DFT results

CaFeSnP$_{3}$O$_{12}$ (space group R3c, No. 161) by r2SCAN+U → crystal density 3.50 g/cc, energy relative to competing phases -1 meV/atom
SrCa$_{2}$Co$_{3}$N$_{3}$ (strontium calcium cobalt nitride) (space group Cmmm, No. 65) by DFT-r2SCAN → crystal density 4.51 g/cc, energy relative to competing phases 29 meV/atom, crystal binding energy relative to isolated atoms 4.48 eV/atom
Mg$_{2}$BC (space group R3m, No. 160) by DFT-r2SCAN → crystal density 2.58 g/cc, energy relative to competing phases 200 meV/atom, crystal binding energy relative to isolated atoms 4.24 eV/atom, N(E$_{F}$) 0.23 per eV per atom
LiAlSi$_{5}$ (lithium aluminum silicide) (space group Cmc2$_{1}$, No. 36) by DFT-r2SCAN → crystal density 2.07 g/cc, energy relative to competing phases 140 meV/atom, crystal binding energy relative to isolated atoms 4.04 eV/atom
TaBeAl intermetallic (space group P6$_{3}$/mmc, No. 194) by DFT-r2SCAN → crystal density 8.75 g/cc, crystal binding energy relative to isolated atoms 5.28 eV/atom, N(E$_{F}$) 0.316 per eV per atom
Sr2Bi2CuTi3O12 (space group C2) by DFT-r2SCAN → crystal density 6.64 g/cc, energy relative to competing phases 45 meV/atom, crystal binding energy relative to isolated atoms 5.60 eV/atom
Hf2CN (space group I41/amd) by DFT-r2SCAN → crystal density 13.20 g/cc, energy relative to competing phases -13 meV/atom, crystal binding energy relative to isolated atoms 7.85 eV/atom, N(E$_{F}$) 0.20 per eV per atom
CuFe$_{2}$Se$_{3}$ (copper iron selenide) (space group Pnma, No. 62) by DFT-r2SCAN → crystal density 5.33 g/cc, energy relative to competing phases 36 meV/atom, crystal binding energy relative to isolated atoms 3.84 eV/atom